Calculated properties

Within TM, Cu4NiSn (space group C2) is found to have an average DOS within approximately ±0.2 eV of the Fermi level of 0.397 states/eV per atom.
TiSiC2 (space group R3m) (R3m-type order, 12% pairs of dissimilar atoms) was studied in r2SCAN meta-GGA, where its average volume per atom equals 11.7 A^3/atom.
NiAu2InBi (space group P3m1) was studied in DFT-LDA (remark: doubtful: it includes the strain energy of another functional's geometry), where its formation enthalpy equals 0.17 eV/atom.
Within PBE0, ZnSiSb2 (space group Pna21) is found to have a calculated smallest valence-to-conduction band gap at the same k-point of 1.673 eV.
Within DFT (PBEsol), LuZr4In (space group Cmmm) is found to have an average volume per atom of 22.7 A^3/atom.
Within HSE06 hybrid DFT, Al4BSb5 (space group I-4m2) is found to have an average volume per atom of 26.9 A^3/atom.
BaPb3 (space group R-3m) (biaxially strained by +1.6% in the (0001) plane, cell otherwise fixed) was studied in r2SCAN meta-GGA, where its avg. NN distance rNN equals 3.403 Å, its minimum distance from Pb to its nearest neighbors equals 3.199 Å and its largest Pb–ligand distance in the first coordination shell equals 4.342 Å.
Within HSE12, 1T-HfS2 (space group P-3m1) (+2% uniaxial strain parallel to [0001]) is found to have a calculated smallest valence-to-conduction band gap at the same k-point of 3.162 eV and a harmonic mean of the directional hole effective masses of 0.365 m_e.
Pt4Ni3Ga (space group I4/mmm) was studied in MACE-MPA-0 (machine-learned potential), where its elastic tensor component C44 equals 95.75 GPa, its Poisson's ratio (Voigt–Reuss–Hill average) equals 0.338, its polycrystalline longitudinal sound velocity equals 4.433 km/s, its transverse sound velocity vt of the polycrystalline aggregate equals 2.191 km/s and its elastic Debye temperature θD equals 306.1 K.
Within DFT-LDA, NbFe4Co (space group F-43m) is found to have a net magnetization of 1.18 μB/atom.
Bi2Ge3O9 (space group P63/m) ((11-20) biaxial strain, ε = -2.4%) was studied in r2SCAN0, where its calculated band gap equals 5.49 eV.
Within DFT (PBEsol), Sc6AsN5 (space group P31m) is found to have a bulk modulus K of 118 GPa.
Ba2IrO4 (space group I4/mmm) ((001) biaxial strain, ε = +1%) was studied in PET-OMat-S (machine-learned potential), where its average volume per atom equals 16.1 A^3/atom.
Within rMS-RPBEl, MoRuIrO6 (space group P-3m1) (6 GPa) (remark: doubtful: the run may have ended in a false, metastable or unconverged electronic or spin state) is found to have a net magnetization of 0.00 μB/atom.
Within SevenNet-l3i5 (machine-learned potential), Ni7Ag4 (space group C2/m) is found to have a G_Hill of 42.57 GPa, a VRH-averaged elastic modulus E of 116.4 GPa, a Poisson's ratio (Voigt–Reuss–Hill average) of 0.367, a polycrystalline longitudinal sound velocity of 4.650 km/s, a transverse sound velocity vt of the polycrystalline aggregate of 2.132 km/s and an elastic Debye temperature θD of 299.8 K.
Rb2CaCl2Br2 (space group I4/mmm) was studied in DFT (PBEsol), where its bulk modulus K equals 19 GPa.
Within PET-OMAD-S (machine-learned potential), BaCaCdSb2 (space group Cmc21) is found to have an average volume per atom of 32.0 A^3/atom.
n-decane (C10H22) was studied in optB88-vdW, where its calculated smallest valence-to-conduction band gap at the same k-point equals 6.783 eV.
Within DFT (PBEsol), LiBa2AgAs2 (space group P-6m2) (remark: without LO-TO splitting) is found to have a maximum zone-center phonon frequency (no LO-TO splitting) of 347 cm^-1.
Ba3Ni2O6 (space group I4/mmm) (biaxially strained by -2.4% in the (100) plane, cell otherwise fixed) was studied in DFT (PBEsol) (remark: doubtful: two programs disagree under PBEsol), where its strain-induced change in total energy equals 14.15 meV per atom.
Within HSE06 hybrid DFT, Mg2YAsO6 (space group R3) is found to have an average volume per atom of 10.8 A^3/atom.
LaLu2TaO7 (space group Cmcm) was studied in DFT (PBEsol), where its average volume per atom equals 13.2 A^3/atom.
MgGd3O (space group R-3m) was studied in DFT (PBEsol), where its bulk modulus K equals 69 GPa.
Ca2PdAu3In2 (space group P3m1) (+2% biaxial strain in the (0001) plane, other dimensions held) was studied in HSE06 hybrid DFT, where its calculated band gap equals 0.00 eV.